{"formula": "Mn8Ge", "sg": "I4/mmm", "case": "-1.6% biaxial strain in the (001) plane", "xc": "DFT (r2SCAN)", "DOS near EF (about ±0.2 eV) [states/eV per atom]": 1.100, "strain-induced change in total energy [meV atom⁻¹]": 5.124, "average of the two in-plane principal stresses (tension taken as positive) [GPa]": -5.013}
{"formula": "monoclinic Y₂Co₂CIn₂", "sg": "#12", "xc": "DFT-PBEsol", "DOS near EF (about ±0.2 eV) [states/eV per atom]": 0.642}
{"formula": "orthorhombic TbPdC₂", "sg": "#38", "case": "on the lattice of TbNiC2", "xc": "DFT (r2SCAN)", "DOS near EF (about ±0.2 eV) [states/eV per atom]": 0.665, "mean Fermi velocity ⟨vF⟩ [10⁵ m/s]": 1.757, "degree of spin polarisation around EF [%]": -65.20, "largest on-site spin moment [Bohr magnetons]": 5.885}
{"formula": "orthorhombic Sc₂MnCo₃", "sg": "#65", "case": "on the lattice of Sc2MnRh3", "xc": "DFT-PBEsol", "remark": "doubtful", "DOS near EF (about ±0.2 eV) [states/eV per atom]": 0.666, "degree of spin polarisation around EF [%]": 22.38}
{"formula": "Mo3Rh2Ni", "sg": "P-6m2", "xc": "hybrid DFT (HSE06)", "DOS near EF (about ±0.2 eV) [states/eV per atom]": 0.724}
{"formula": "tetragonal BaAg₂As₂", "sg": "#139", "case": "+0.8% uniaxial strain along [001]", "xc": "DFT (r2SCAN)", "DOS near EF (about ±0.2 eV) [states/eV per atom]": 0.347, "strain-induced change in total energy [meV atom⁻¹]": 0.250, "uniaxial stress (+ tensile, − compressive) [GPa]": 0.397}
{"formula": "tetragonal Co₂Al₃", "sg": "#139", "case": "at 4.5 GPa", "xc": "DFT-PBEsol", "DOS near EF (about ±0.2 eV) [states/eV per atom]": 0.474, "degree of spin polarisation around EF [%]": -6.45, "largest on-site spin moment [Bohr magnetons]": 0.510, "E_MCA (positive: easy axis, negative: easy plane) [meV atom⁻¹]": 0.010, "MAE density (easy axis if positive) [MJ/m³]": 0.134, "M_orb for the most magnetic atomic species [Bohr magnetons]": 0.023}
{"formula": "Nb6WFe", "sg": "Amm2", "case": "on the lattice of V6WFe", "xc": "BEEF-vdW", "DOS near EF (about ±0.2 eV) [states/eV per atom]": 0.597}